## NiRuTaSi₃ (space group No. 160)
PET-OMat-S (machine-learned potential) results
compression modulus: 171 GPa

## AsNO (space group No. 9), on the lattice of PNO
PBEsol results
compression modulus: 70 GPa

## Ga₁₀Ni₂NbTaTi₂ (space group No. 139)
SevenNet-l3i5 (machine-learned potential) results
compression modulus: 118 GPa

## Tl3CdBi (space group P21/m)
PBEsol results
compression modulus: 38 GPa

## Cr₂Cu₂Ba₂TeS₅ (space group No. 6)
PET-OMat-S (machine-learned potential) results
compression modulus: 56 GPa

## Ag2Cu7 (space group P-31m), on the lattice of Ni2Cu7
r2SCAN results
compression modulus: 284 GPa

## Ni2Au (space group P-3m1), on the lattice of Rh2Au
r2SCAN results
compression modulus: 75 GPa

## ZrSr₂O₂Te₂ (space group No. 139)
PBEsol results
compression modulus: 60 GPa

## Mg2Cd2ZnSe5 (space group Imm2)
PET-OMat-S (machine-learned potential) results
compression modulus: 47 GPa

## PbGeTeO₆ (space group No. 149)
MACE-MPA-0 (machine-learned potential) results
compression modulus: 95 GPa

## Sn₄AgAu₂ (space group No. 166)
HSE06 results
compression modulus: 71 GPa

## La₂CaO₄ (space group No. 227)
r2SCAN results
compression modulus: 96 GPa

## Tl₆PtSr (space group No. 123)
MACE-MPA-0 (machine-learned potential) results
remark: doubtful: it relaxed to a cell whose proportions differ from the given one's by over 8%
compression modulus: 25 GPa

## Y₅As₄Te (space group No. 71)
PET-OMat-S (machine-learned potential) results
compression modulus: 71 GPa

## Sn₂Ta (space group No. 70)
SevenNet-0 (machine-learned potential) results
compression modulus: 87 GPa

## Au2CuSn4 (space group R-3m)
r2SCAN results
compression modulus: 81 GPa